Calculated properties

[HSE06] monoclinic ZrO2 (space group P21/c), N-Al pair (N_O–Al_Zr), charge -1, spin 1/2, on the O site with 3 Zr at a mean 2.09 Å, about C1 symmetry, nucleus: Zr with 6 O at 2.05 to 2.31 Å and 1 N at 2.22 Å, 2.22 Å from the atom with the most spin (remark: this charge is never the stable one; the isotropic part is numerically unsure by about 3 MHz; the isotropic part lacks core polarization): isotropic ⁹¹Zr hyperfine coupling a = 14.0 MHz